{"formula": "amorphous Al2O3 with 7.2 OH per nm², carrying the product of MoCl5 → MoCl4* + Cl* (with one of the surface's O pulled off it and onto the Mo in the product's settled form, so that the unit has no bond to the surface)", "case": "H2 adsorbed, 1.11 nm² periodic slab, gas held at 10 Pa", "xc": "transition-state theory on r²SCAN+rVV10", "remark": "not checked against measurements; one patch of a glass that a learned potential made; the precursor's own reaction is doubtful; the slab has a lower form", "log10 of the equilibrium fractional coverage by the intact molecule at 250 °C, ignoring reactions": -7.0}
{"formula": "a vacancy of O at the 180° domain wall on (100) in polar orthorhombic (Pca21) HfO2", "case": "with the tetragonal pattern kept and the polar layers in register, charge +2, defect at (0.25, 0.75, 0.25) of the non-polar parent's cell, 3-fold O site, one defect per 51 Å² of wall, wall moving with oxygen staying in its cation tetrahedron", "xc": "HSE06 on r²SCAN+rVV10 geometries", "remark": "not checked against measurements; depends on the cell's width", "total barrier to moving the same area of domain wall with no defect present [eV]": 0.337}
{"formula": "a-InGaZnO (In:Ga:Zn = 1:1:2)", "case": "O atom (bonded to 4 Zn; 2.58 Å from the defect) at an O vacancy holding two H (charge 0; as two H on metals; the missing O was bonded to 2 In and 2 Zn; nearest metals Zn at 2.1 Å, Zn at 2.2 Å, In at 2.2 Å, In at 2.5 Å and Zn at 3.5 Å)", "xc": "r²SCAN", "remark": "such values missed their lab check; a learned potential made the glass", "¹⁷O NMR quadrupolar coupling parameter C_Q [MHz]": -2.62, "asymmetry η_Q of the quadrupole coupling tensor": 0.39}
{"formula": "gaseous pyridine", "case": "C atom (bonded to H and 2 C; the lower in binding energy of 2 such; one of 2 alike), isolated molecule", "xc": "r²SCAN on r²SCAN+rVV10 geometries", "net Bader charge of the carbon atom in the ground state [e]": -0.08, "Bader atomic charge q(C) in the core-hole final state, hole charge counted [e]": -1.24}
{"formula": "a shorted capacitor of polar (Pca21) ZrO2 (001) between Zr(0001) electrodes", "case": "8 cation planes thick, hcp Zr strained to fit the film, abrupt single-domain model, polarization counted from cubic fluorite", "xc": "LDA on r²SCAN+rVV10 geometries", "remark": "not checked against measurements; the electrode is strained by up to 6.2%; an electrode reconstructed", "through-thickness electric field in the film (positive along P, negative against it) [MV/cm]": 1.2}
{"formula": "amorphous Si3N4 with 4.3 NH2 and 4.3 NH per nm²", "case": "reaction NH2* + BuNH2 → C4H10N* + NH3 (BuNH2 = butylamine), 1.16 nm² cell, gas at 10 Pa", "xc": "transition-state theory on rev-vdW-DF2//r²SCAN+rVV10", "remark": "this method missed its lab check on sticking probabilities; a higher saddle may lie on the way; its edge-sharing tetrahedra may be unusually reactive; one patch of a glass that a learned potential made; the slab has a lower form; with estimated vibrations", "lg(r_net / s⁻¹) per site, competing pathways excluded, T = 150 °C": -12.0, "lg(r_net / s⁻¹) per site, competing pathways excluded, T = 250 °C": -10.0, "lg(r_net / s⁻¹) per site, competing pathways excluded, T = 350 °C": -8.5, "lg(r_net / s⁻¹) per site, competing pathways excluded, T = 450 °C": -7.5}
{"formula": "Al_N in the TiN(001)/m-HfO₂(010)/TiN(001) stack with 3.7 excess O per nm²", "case": "2.4 Å off the electrode's outermost plane at interface 1, site: 5 Ti, 9.4×10¹³ per cm²", "xc": "r²SCAN", "remark": "one site in one model; the defect moves or rebonds away from this site", "nearest-neighbour distance of the Al atom (Al–O) [Å]": 1.84, "aluminum Bader charge [e]": 2.55}
{"formula": "an O vacancy holding one H in amorphous InGaZnO4 (cooled at 3 K/ps)", "case": "mean over sites", "xc": "HSE06 (relaxed in HSE06)", "remark": "a learned potential made the glass; not checked against measurements", "ΔE_fill per H from H₂ gas, empty vacancy q = 0, filled vacancy q = +1, E_F at CBM (negative = energetically favourable) [eV]": -0.31, "ΔE_fill per H from H₂ gas, empty vacancy q = +2, filled vacancy q = +1, E_F at CBM (negative = energetically favourable) [eV]": -0.70}
{"formula": "the reaction W(OH)Cl4* + H* → WCl4* + H2O* on Si-terminated tetragonal WSi2(112)", "xc": "harmonic transition-state theory on RPBE//rev-vdW-DF2", "remark": "the surface itself rearranges; a lower path, on which other bonds change too, may exist; a much lower path may exist; only an estimate, as no saddle converged; a reactant or product has no intact minimum; further bonds break past the saddle", "log10(k_f/s⁻¹) at 200 °C, per site at unit coverages": -18.0, "log10(k_f/s⁻¹) at 300 °C, per site at unit coverages": -12.5, "log10(k_f/s⁻¹) at 400 °C, per site at unit coverages": -8.7}
{"formula": "amorphous SiO2 with 4.1 OH per nm²", "case": "reaction O-H* + Ru(cymene)(chd) → O-Ru(chd)(cymene·H)* (Ru(cymene)(chd) = (1,3-cyclohexadiene)(p-cymene)ruthenium) at a full inhibitor layer of (dimethylamino)trimethylsilane (bound by SiMe3(NMe2) + H* → SiC3H9* + C2H7N; 2.8 per nm²), less one molecule per cell,, 1.45 nm² cell", "xc": "optB88-vdW//r²SCAN+rVV10", "remark": "not checked against measurements; one patch of a glass that a learned potential made; the slab has a lower form", "energy of the transition state with respect to the separated reactants [eV]": 1.12, "E_a from the adsorbed state [eV]": 2.32, "transition-state destabilization by the inhibitor (positive if raised), inhibited minus uninhibited surface at their respective best sites [eV]": 1.19, "energy change of reaction from isolated reactants to adsorbed products [eV]": 0.02}
{"formula": "Al(CH₃)₂F(a) → Al(CH₃)F(a) + CH₃(a) on the molybdenum (111) surface", "xc": "harmonic transition-state theory on r²SCAN+rVV10//rev-vdW-DF2", "remark": "the same calculation in rev-vdW-DF2 missed its lab check on barriers; the saddle has no imaginary mode on a rigid slab", "log10 k_fwd (s⁻¹) at 200 °C": 7.5, "log10 k_fwd (s⁻¹) at 300 °C": 8.3, "log10 k_fwd (s⁻¹) at 400 °C": 8.9, "log10 of the backward rate constant in site⁻¹ s⁻¹ at 300 °C and unit coverages": 9.2, "log10 of the reactive sticking probability at 300 °C": 0.0}
{"formula": "TiCl₃⁺ + Cl + 2e⁻ channel in electron ionization of gaseous TiCl₄", "xc": "ωB97M-V//ωB97X-D3(BJ)", "remark": "not checked against measurements", "minimum energy thermochemically required for the reaction at 0 K [eV]": 12.79}
{"formula": "Al3Lu", "sg": "Pm-3m", "case": "interstitial N", "xc": "r²SCAN", "Ω_rel (supercell size: 216 sites) [Å3]": 6.5, "distance from the point-defect atom to the closest aluminum atom [Å]": 2.03, "net atomic charge of the N defect atom from Bader analysis [e]": -2.68}
{"formula": "decomposition CH₃C(CH₂)NCCHN* → CH₂C(CH₂)NCCHN* + H* over Ni-terminated δ-Ni₂Si(100), indexed with b < a < c", "xc": "RPBE//rev-vdW-DF2", "remark": "not checked against measurements", "energy of reaction with all species adsorbed separately [eV]": 0.36}
{"formula": "pristine (100) surface of TiN", "case": "reaction [C4H9S]* + RuCp2 → C5H5* + [C4H9S]Ru(C5H5) (RuCp2 = bis(cyclopentadienyl)ruthenium) at a full inhibitor layer of butanethiol (bound by BuSH → C4H9S* + ½ H2; 5.6 per nm²), less one molecule per cell,, 1.78 nm² periodic slab, gas held at 10 Pa", "xc": "transition-state theory on optB88-vdW//r²SCAN+rVV10", "remark": "not checked against measurements; from a constrained structure, not a true saddle; the final products' energy is unknown; the reference layer relaxed to a lower form; with estimated vibrations", "lg(r_net / s⁻¹) per site, competing pathways excluded, T = 150 °C": -45.6, "lg(r_net / s⁻¹) per site, competing pathways excluded, T = 250 °C": -36.8, "lg(r_net / s⁻¹) per site, competing pathways excluded, T = 350 °C": -30.8}
{"formula": "free-standing (100) slab of nonpolar orthorhombic (Pbcn) Hf₀.₅Zr₀.₅O₂ with 6 cation layers", "case": "Miller indices referred to a 4.9 × 5.7 × 5.2 Å cell, alternating Hf and Zr planes, 1 H₂O adsorbed per 30 Å² cell on each surface", "xc": "r²SCAN+rVV10", "remark": "not checked against measurements", "mean cation–anion bond length in cation layer 1 (numbered from the surface, average of the two faces) [Å]": 2.077, "mean cation–anion bond length in cation layer 2 (numbered from the surface, average of the two faces) [Å]": 2.090, "mean cation–anion bond length in cation layer 3 (numbered from the surface, average of the two faces) [Å]": 2.089}